{"formula": "zinc-blende gallium(III) arsenide", "sg": "F-43m", "case": "Zn_Ga–Li_i pair, charge 0, C2v symmetry, local vibrational mode: the 2nd highest of 3", "xc": "r2SCAN", "Δω_harm (⁷Li → ⁶Li at the defect) [cm-1]": 26.5}
{"formula": "amorphous In-Zn-O with In:Zn = 5:1", "case": "O atom (bonded to 3 In and 1 Zn; 2.78 Å from the defect) at an O vacancy holding one H (charge -1; as H on metal; the missing O was bonded to 3 In; nearest metals In at 1.7 Å, In at 2.0 Å, In at 2.3 Å, In at 2.9 Å and Zn at 3.4 Å)", "xc": "LAK on r²SCAN geometries", "remark": "such values missed their lab check; a learned potential made the glass; the structure isn't a minimum in HSE06; it may ionize in a larger cell; metals trap two of the electrons, and in HSE06 such forms are almost never as stable as charge +1", "¹⁷O NMR quadrupolar coupling parameter C_Q [MHz]": 1.61}
{"formula": "HfB2", "sg": "P6/mmm", "case": "Nb migration by the vacancy mechanism, on Hf's site, paired with a vacancy of Hf", "xc": "r2SCAN", "remark": "not checked against measurements; may not be converged with the cell's size", "solute–vacancy binding enthalpy at 0 K (positive when the pair is bound) [eV]": 0.31}
{"formula": "m-zirconium oxide", "case": "N_O–Si_Zr pair, charge 0, spin 1/2, on the O site with 4 Zr at a mean 2.21 Å, about C1 symmetry, nucleus: N with 1 Si at 1.77 Å and 3 Zr at 2.42 to 2.86 Å, part of the defect and with the most spin", "xc": "r²SCAN on HSE06 geometries", "remark": "this charge is never the stable one; in a test radical the isotropic part was over 25% off the all-electron value", "a_iso(¹⁴N) [MHz]": 48.8, "dipolar hyperfine coupling T of ¹⁴N (A∥ = A_iso + 2T) [MHz]": 35.8}
{"formula": "gaseous NS", "case": "name: nitrogen monosulfide", "xc": "binary-encounter-Bethe (BEB) theory on G0W0 levels//ωB97X-D3(BJ)", "remark": "not checked against measurements", "electron energy at the ionization cross section maximum [eV]": 74}
{"formula": "solid Os(C9H5F3N3)2(CO)2 (C9H5F3N3 has SMILES FC(F)(F)c1cc(-c2ccccn2)[n-]n1)", "case": "ordered representation of a disordered molecular crystal, in space group P2/c, primitive cell containing 4 formula units", "xc": "rev-vdW-DF2", "mean Os-C bond length [Å]": 1.889, "mean Os-N bond length [Å]": 2.109, "shortest intermolecular nitrogen–hydrogen contact distance [Å]": 2.25, "shortest intermolecular oxygen–hydrogen contact distance [Å]": 2.23, "shortest intermolecular oxygen–nitrogen contact distance [Å]": 2.88, "shortest intermolecular osmium–fluorine contact distance [Å]": 4.20}
{"formula": "clean monoclinic HfO2(-111) surface", "case": "surface O atom (bonded to 2 Hf, and to Si of the adsorbate; 0.1 Å above the adsorbate-free surface's top heavy atom) beside the adsorbed product of the step SiH2(NEt2)2 → SiH2(NEt2)* + NEt2*, surface coverage 0.76 nm⁻²", "xc": "r²SCAN on r²SCAN+rVV10 geometries", "remark": "the product may have lower forms", "O Bader charge (ground state) [e]": -1.51, "Bader atomic charge q(O) in the core-hole final state, hole charge counted [e]": -0.88}
{"formula": "amorphous indium gallium zinc oxide with an atomic ratio of In:Ga:Zn = 4:1:1", "case": "O atom (of those within 4 Å) whose 1s level changes most at an O vacancy (charge 0)", "xc": "r²SCAN with half a core hole", "remark": "such values missed their lab check; a learned potential made the glass; some sites may ionize in a larger cell; some sites aren't minima in HSE06; some sites include a lasting rearrangement of the glass", "1σ dispersion of the change in X-ray absorption centroid position at the oxygen K edge over 25 sites [eV]": 0.18, "4-site average of the K-edge NEXAFS centroid shift for O bonded to 2 In and 1 Ga, with respect to the same atom in the defect-free cell [eV]": -0.29, "3-site average of the K-edge NEXAFS centroid shift for O bonded to 2 In and 1 Zn, with respect to the same atom in the defect-free cell [eV]": -0.05, "site-matched ΔEc of the O K edge relative to the pristine host, averaged over 3 sites bonded to 3 In [eV]": -0.26, "3-site average of the K-edge NEXAFS centroid shift for O bonded to 3 In and 1 Zn, with respect to the same atom in the defect-free cell [eV]": -0.13, "site-matched ΔEc of the O K edge relative to the pristine host, averaged over 6 sites bonded to 4 In [eV]": -0.32}
{"formula": "reaction Ru(acac)2(CO)2* + H* → Ru(acac)(CO)2* + Hacac* on Ru(10-11)", "case": "Hacac: acetylacetone (enol), acac: acetylacetonate", "xc": "harmonic transition-state theory on r²SCAN+rVV10//rev-vdW-DF2", "remark": "the same calculation in rev-vdW-DF2 missed its lab check on barriers; the path may rise further; the barrier may be far too high, as the path may not begin at the reactant's lowest pose; only an estimate, as no saddle converged", "log10(kf/s⁻¹) at 200 °C, per site at unit coverages": -7.2, "log10(kf/s⁻¹) at 300 °C, per site at unit coverages": -3.5, "log10(kf/s⁻¹) at 400 °C, per site at unit coverages": -0.9, "300 °C reverse rate constant per site at unit coverages, log10(k/s⁻¹)": -4.8}
{"formula": "CuAu-I ordered In0.5Ga0.5As", "sg": "P-4m2", "case": "Ag_Ga center, overall spin moment 0 μB when the defect charge is 0, 1 μB when it is -1", "xc": "DD-r²SCAN", "remark": "the spin is unsure", "transition level ε(-/0) measured from the VBM [eV]": 0.17, "transition level ε(-/0) measured down from the CBM [eV]": 0.48}
{"formula": "amorphous indium gallium zinc oxide with an atomic ratio of In:Ga:Zn = 5:1:3", "case": "H atom (of a hydroxyl; nearest O at 0.977 and 2.06 Å; its O has Zn at 2.10 Å (which has 5 O), In at 2.16 Å (6 O), In at 2.23 Å (5 O)) at interstitial H (charge +1; as a hydroxyl; nearest metals Zn at 2.4 Å, Zn at 2.5 Å, Zn at 2.5 Å, In at 2.6 Å and In at 2.7 Å)", "xc": "LAK on r²SCAN geometries", "remark": "such values missed their lab check, which had only other elements; a learned potential made the glass; the structure isn't a minimum in HSE06; includes a lasting rearrangement of the glass", "²H quadrupolar coupling constant (C_Q) [MHz]": 0.261, "quadrupole asymmetry parameter η": 0.02}
{"formula": "alpha-aluminium oxide", "case": "Ca_Al–Si_Al pair, charge -1, spin 1/2, about C1 symmetry, nucleus: Ca with 6 O at 2.06 to 2.29 Å, part of the defect, 3.1 Å from the atom with the most spin", "xc": "r²SCAN on HSE06 geometries", "remark": "this charge is never the stable one", "⁴³Ca quadrupolar coupling constant CQ [MHz]": -4.30, "∫(ρ↑ − ρ↓) dV over the atom's Voronoi cell [electrons]": 0.000}
{"formula": "gaseous Se(iPr)2", "case": "name: diisopropylselenium", "xc": "binary-encounter-Bethe (BEB) theory on Hartree-Fock orbitals with an ωB97M-V threshold", "remark": "this method missed its lab check", "maximum of the total ionization cross section σ_ion(E) for electron collisions [Å²]": 20.5}
{"formula": "TiTaN2", "sg": "I41/amd", "case": "Be_N center, atomically ordered alloy", "xc": "r2SCAN", "Bader charge on Be [e]": 0.06, "μ(Be) [Bohr magnetons]": 0, "defect relaxation volume [Å^3]": 6.0, "minimum Be-Ti distance [Å]": 2.14, "minimum Be-Ta distance [Å]": 2.17}
{"formula": "otherwise bare β2(2×4)-reconstructed InAs(001) surface", "case": "reaction C2H5* → C2H5(g) (desorption of a radical) at a surface As atom, a neighbouring As bears nothing, the dimer is a top one, 2.96 nm² cell", "xc": "rev-vdW-DF2//r²SCAN+rVV10", "remark": "not checked against measurements", "desorption energy (E_des) [eV]": 1.54}
{"formula": "diamond-cubic germanium", "sg": "Fd-3m", "case": "P_Ge–P_Ge pair, overall spin moment 0 μB when the defect charge is +2, 1 μB when it is +1", "xc": "HISS", "remark": "the pair isn't bound at some charges; such values missed their lab check", "reorganisation energy λ for q = +2, starting at the q = +1 equilibrium geometry [eV]": 0.55, "Huang–Rhys factor for lattice relaxation after the charge-state change +1 → +2, evaluated in charge state +2": 23, "effective vibrational energy ħΩ of the charge +2 state along the +2/+1 configuration coordinate [meV]": 24, "effective vibrational energy ħΩ of the charge +1 state along the +2/+1 configuration coordinate [meV]": 17}
{"formula": "amorphous indium gallium zinc oxide with an atomic ratio of In:Ga:Zn = 1:4:1", "case": "O atom (bonded to 1 In, 1 Ga and 1 Zn; 3.35 Å from the defect) at an O vacancy holding two H (charge 0; as two H on metals; the missing O was bonded to 1 In, 1 Ga and 2 Zn; nearest metals Zn at 1.9 Å, Zn at 2.0 Å, In at 2.2 Å, Ga at 2.3 Å and Ga at 3.6 Å)", "xc": "r2SCAN", "remark": "such values missed their lab check; a learned potential made the glass; includes a lasting rearrangement of the glass", "¹⁷O NMR quadrupolar coupling parameter C_Q [MHz]": 5.81, "quadrupole asymmetry parameter η": 0.25}
{"formula": "gas-phase dissociative electron attachment e⁻ + PdCl2(tmeda) → PdCl(tmeda) + Cl⁻", "case": "tmeda: tetramethylethylenediamine", "xc": "B2GP-PLYP-D3(BJ)//ωB97X-D3(BJ)", "remark": "not checked against measurements", "thermodynamic threshold energy at 0 K [eV]": -0.13}
{"formula": "amorphous In-Zn oxide (In:Zn = 1:2)", "case": "O atom (bonded to 3 In; 3.34 Å from the defect) at an O vacancy holding two H (charge 0; as two H on metals; the missing O was bonded to 2 In and 2 Zn; nearest metals In at 2.1 Å, Zn at 2.2 Å, Zn at 2.4 Å, In at 2.8 Å and Zn at 3.0 Å)", "xc": "LAK on r²SCAN geometries", "remark": "such values missed their lab check; a learned potential made the glass; includes a lasting rearrangement of the glass", "¹⁷O NMR quadrupolar coupling parameter C_Q [MHz]": 4.81}
{"formula": "amorphous silicon oxycarbide with 9% C and no H (modelled as Si42C10O64)", "case": "reaction Si-C + H2S → Si-SH + H-C of one molecule with one Si-C bond, at one 1.94 Å bond picked for a low transition state, with the attacked Si bonded to 3 O and 1 C, and the leaving C to 4 Si at angles of 106°, 110° and 114° to the bond", "xc": "transition-state theory on r²SCAN+rVV10", "remark": "not checked against measurements; the glass is a bond-switching model; no tunnelling or back reaction", "log10(A/s⁻¹) at 25 °C (ZPE term included in A)": 10.7, "log10(k/s⁻¹) at 400 °C, with the molecule already next to the bond": -6.0, "decadic logarithm of the rate in s⁻¹, normalised per bond, with the dissolved molecules in equilibrium with 1 bar of gas at 400 °C": -8.8, "log10(A/s⁻¹) at 400 °C (ZPE term included in A)": 10.5, "log10(k/s⁻¹) at 900 °C, with the molecule already next to the bond": 1.0, "decadic logarithm of the rate in s⁻¹, normalised per bond, with the dissolved molecules in equilibrium with 1 bar of gas at 900 °C": -3.0}
{"formula": "bare Au(111)", "case": "surface Au atom (bonded to 9 Au, and to Cl of the adsorbate; level with the adsorbate-free surface's top heavy atom; one of 5 alike) beside the adsorbed product of the step MoCl5 → MoCl4* + Cl*, coverage 0.86 per nm²", "xc": "r²SCAN ΔSCF on r²SCAN+rVV10 geometries", "remark": "its lab check passed, but had no case like this; the real surface's full reconstruction is left out; the product may have lower forms", "Au 4f7/2 core-level binding energy (CLBE, Fermi-level reference, aligned to one measured peak) [eV]": 83.57, "ΔBE(Au 4f7/2) vs. the substrate peak [eV]": -0.37, "Au 4f7/2 core-level shift excluding final-state screening, relative to the same line of the substrate [eV]": -0.36, "final-state component of the Au 4f7/2 CLS (referenced to the substrate line) [eV]": -0.01}
{"formula": "tin-doped Hf0.5Zr0.5O2, orthorhombic, space group Pbcn (No. 60), 6.25% cation-site doping", "case": "εxx = εyy = -2% referred to the polar phase's (001) plane, this phase's own lowest-energy orientation, one SQS realization, Hf15Zr15Sn2O64", "xc": "r²SCAN+rVV10", "remark": "not checked against measurements", "smallest pseudocubic lattice constant [Å]": 4.936, "second-longest pseudocubic lattice parameter [Å]": 5.150, "longest pseudocubic lattice parameter [Å]": 5.708}
{"formula": "dinickel silicide", "sg": "Pnma", "case": "Sc_Si center", "xc": "r2SCAN", "Bader charge on Sc [e]": 1.47, "μ(Sc) [Bohr magnetons]": 0, "defect relaxation volume [Å^3]": 7.8, "minimum Sc-Ni distance [Å]": 2.43, "minimum Sc-Si distance [Å]": 3.01}
{"formula": "aqueous HF/H3PO4 etching of the B–O bond of B(OH)F-OSi(OH)3 (borosilicate glass cluster model)", "case": "with 3 extra waters treated explicitly, 1 mol L⁻¹ preassembled etchant, via an associative path other than the lowest path identified", "xc": "ωB97M-V/C-PCM//B3LYP-D4", "remark": "this method missed its lab check; rough, as a constrained structure stands in for a saddle", "Gibbs energy of activation at 25 °C taken as the largest increase from the reactants or any preceding minimum [kJ/mol]": 45.0}